Ga₃AlB₂AsSb₅ in Cm, no. 8 by PET-OMat-S (machine-learned potential) → cell volume per atom 25 Å³ per atom
InBiPBr, S substituting for Br in a sheet, under +2% of biaxial strain in its plane, 11.1% S by HSE06 (remark: doubtful: the k-mesh, or the interpolation on it, may be too coarse) → total spin moment per cell 1 Bohr magnetons, largest on-site spin moment 0.113 Bohr magnetons
In2SeS in P3m1, sheet, 3 layers by LDA (remark: doubtful) → VBM depth below vacuum 6.0 eV
tellurantimony (Sb₂Te₃), neutral antisite Te on the Sb sublattice, 35-site supercell, μ_Sb at the Sb-rich limit by r2SCAN+D3(BJ) → energy of formation 1.4 eV
GaAl₃N₄ in P3m1, no. 156, neutral missing Al atom (site 3 of 3), 32-site supercell, all Δμ = 0 relative to the elemental phases by r2SCAN (remark: doubtful: it includes the strain energy of another functional's geometry) → energy of formation 9.6 eV
rock-salt RbBr in Fm-3m, no. 225, neutral missing Br atom, supercell size: 32 atoms by PBE → largest on-site spin moment 0.009 Bohr magnetons
MgZnO2 in R3m by r2SCAN → E_form -2.3 eV atom⁻¹
Ti₃CoPd₂Ge₃(010) in Amm2, no. 38, slab thickness = 11.5 Å by PBE → work function Φ 3.9 eV
Nb2W4Ta in Fmm2 by PBE → density of states within about 0.4 eV of the Fermi energy 0.613 states/eV per atom
Ti₂Pd₃(001) in Cmcm, no. 63, slab thickness = 9.1 Å by r2SCAN → work function Φ 4.4 eV
TiSi(010) in Cmmm, no. 65, slab thickness = 16.4 Å by PBEsol → specific surface energy 1.4 J/m^2
TaReS₄ in Pm, no. 6, nanosheet, 1 ML by PET-OMat-S+D3(BJ) (machine-learned potential) → cleavage energy 0.5 J/m^2
cubic elpasolite Rb₂KVF₆, O-for-F substitution, O doping level: 8.33% by PW91 → total spin moment per cell 3 Bohr magnetons, largest on-site spin moment 1.837 Bohr magnetons
spinel Ni₃S₄, neutral missing S atom, supercell size: 28 atoms by PBE → density of states within about 0.4 eV of the Fermi energy 0.587 states/eV per atom
Hf₃Ti₃NiAl₂ in Amm2, no. 38 by LDA → density of states within about 0.4 eV of the Fermi energy 1.006 states/eV per atom
SrMn2As2 in P-3m1, P substituting for As, 1 in 12 by r2SCAN (remark: not the ground state; doubtful: it includes the strain energy of another functional's geometry) → substitution energy E_sub -0.1 eV